First-principles data

* Ca2GaIn [Amm2]: rev-vdW-DF2 average DOS within approximately ±0.2 eV of the Fermi level 0.474 states/eV per atom, average v_F 5.643 10⁵ m/s
* CuCrNI [R3m], at 4 GPa: LDA (remark: not the ground state) average DOS within approximately ±0.2 eV of the Fermi level 0.648 states/eV per atom, average v_F 2.235 10⁵ m/s, spin polarization P close to the Fermi level 52.13 %, largest atomic spin magnetic moment 2.625 μB
* Na6ZnSn2 [C2/m]: PBEsol average DOS within approximately ±0.2 eV of the Fermi level 0.107 states/eV per atom
* VSe [Fm-3m], relaxed from the rocksalt structure: PW91 (remark: not the ground state) average DOS within approximately ±0.2 eV of the Fermi level 1.530 states/eV per atom, average v_F 1.969 10⁵ m/s, spin polarization P close to the Fermi level 81.15 %, largest atomic spin magnetic moment 2.386 μB